formula & space group & functional & ion-clamped dielectric constant (r²SCAN) \\
\hline
K5La4Si4O16F & I-4 & DFT (r2SCAN) & 3.11 \\